Compound  System  Method  Remark  Result
bare C54-TiSi2(001)  MoCl5 adsorbed on a full inhibitor layer of pyridine (bound by pyridine → C5H4N* + H*; 3.8 per nm²), 1.57 nm² cell, gas at 10 Pa  transition-state theory on r2SCAN+rVV10  not checked against measurements; the slab has a lower form; with estimated vibrations  log10 of the equilibrium fractional coverage by the intact molecule, ignoring reactions (400 °C) 0.0
amorphous HfO$_2$ with 6.7 OH/nm²  reaction C3H9Si* + H2O → C3H10OSi + H* at a full inhibitor layer of (diethylamino)trimethylsilane (bound by SiMe3(NEt2) + H* → SiC3H9* + C4H11N; 2.5 per nm²), 1.19 nm² cell, gas at 10 Pa  transition-state theory on HSE06-D3(BJ)//r2SCAN+rVV10  r2SCAN+rVV10 missed its lab check on layers' densities and losses; one patch of a glass that a learned potential made; the loss may only thin the layer; with estimated vibrations  log10 of the net rate per site in s⁻¹, ignoring competing reactions (150 °C) -14.6; log10 of the net rate per site in s⁻¹, ignoring competing reactions (250 °C) -11.7; log10 of the net rate per site in s⁻¹, ignoring competing reactions (350 °C) -9.7; log10 of the net rate per site in s⁻¹, ignoring competing reactions (450 °C) -8.3